Calculated properties

According to r2SCAN+rVV10, the ligand transfer F* + TiCl4 → Cl* + TiFCl3, which hands Cl to a top Al atom (originally bonded to 3 O and 3 F; already with 1 Cl in place of as many F) on fluorinated α-phase Al$_2$O$_3$(0001) with 15.3 F per square nanometre (lateral cell area of 1.37 nm²) has a ZPVE correction to the activation barrier from the adsorbed state of -0.03 eV, a zero-point contribution to the energy of the transition state above the separated reactants of -0.02 eV and a zero-point energy correction to the pre-reaction adsorption energy of 0.01 eV.
According to r2SCAN+rVV10, the etch step (*Ge)(*GeH)2Ge(CH3) + HF(g) → (*Ge)(*GeH)GeF(CH3) + *GeH2 (HF breaking the Ge-Ge chain bond) on Ge(110) surface with each topmost Ge atom bonded to one H atom (periodic slab with a lateral area of 1.36 nm²) has a change in zero-point energy from the adsorbed reactant to the transition state of -0.11 eV, a zero-point energy difference, transition state minus isolated reactants of -0.06 eV, a ZPE correction to E$_{ads}$ (before reaction) of 0.05 eV and a ΔZPE of reaction, from isolated reactants to product of 0.03 eV.
At the r2SCAN+rVV10 level, the etch step (*O)SiF2(CH3) + H2O(g) → *OH + SiF2(CH3)(OH)(g) (H2O breaking the last Si-O back bond) on α-cristobalite SiO$_2$(101) surface with 4.9 single silanols/nm² (periodic slab with a lateral area of 1.63 nm²) shows a change in zero-point energy from the adsorbed reactant to the transition state of -0.06 eV, a zero-point energy difference, transition state minus isolated reactants of 0.03 eV, a ZPE correction to E$_{ads}$ (before reaction) of 0.09 eV and a zero-point contribution to ΔE$_{rxn}$ from separated reactants to separated products of 0.04 eV.
At the r2SCAN+rVV10 level, the etch step (*Si)3Si(OCH3) + H2O(g) → (*Si)2Si(OCH3)(OH) + *SiH (H2O breaking the Si-Si back bond) on Si(111) surface with each topmost Si atom bonded to one H atom (periodic slab with a lateral area of 1.15 nm²) shows a change in zero-point energy from the adsorbed reactant to the transition state of -0.11 eV, a zero-point energy difference, transition state minus isolated reactants of -0.05 eV, a ZPE correction to E$_{ads}$ (before reaction) of 0.06 eV and a ΔZPE of reaction, from isolated reactants to product of 0.01 eV.